r²SCAN run on orthorhombic CoSe2 in Pnnm, orthorhombic finished: NN Co–Se separation = 2.42 Å